First-principles data

With LAK on r²SCAN geometries, we obtain for an O atom (bonded to 1 In and 3 Zn; 2.83 Å from the defect) at an O vacancy holding one H (charge +1; as H on metal; the missing O was bonded to 3 In; nearest metals In at 2.0 Å, In at 2.1 Å, In at 2.3 Å, Zn at 3.1 Å and In at 3.1 Å) in glassy InGaZnO₄ (remark: such values missed their lab check; a learned potential made the glass) a C_Q (e²qQ/h) of ¹⁷O of -1.19 MHz.